Computed values

crystal, case, functional, ⁶⁹Ga quadrupole coupling constant [MHz], EFG asymmetry parameter η, net unpaired spin inside the atomic Voronoi polyhedron [electrons], s-orbital spin population in the atom's PAW sphere [electrons], integrated p spin density inside the atomic PAW sphere [electrons], d-orbital spin population in the atom's PAW sphere [electrons]
wurtzite gallium(III) nitride, "As substituting for N next to P substituting for N, charge +1, spin 1/2, about C1 symmetry, nucleus: Ga with 3 N at 1.92 to 1.93 Å and 1 As at 2.29 Å, 2.29 Å from the atom with the most spin, the lower in isotropic coupling's size of 2 such", HSE06, 19.5, 0.08, 0.000, -0.002, -0.004, 0.002